crystal	system	method	remark	total energy of the corresponding bulk phase relative to the bulk m-phase (P21/c) [meV per cation]
slab model of the orthorhombic Pca21 ZrO$_2$ (001) surface (free-standing, 4 cation layers)	polar axis c, with 2 × (O replaced by 2 F) on each face per 27 Å² cell, faces named by its polarization as cut	r2SCAN+rVV10	not checked against measurements	34.8